Calculated properties

r²SCAN+D3(BJ)-ATM gives a neutral S-site vacancy (4-fold site) in Mo2SBr2 (Cmcm, no. 63) (30-atom supercell, referenced to the pure elements) a formation energy of 3.4 eV.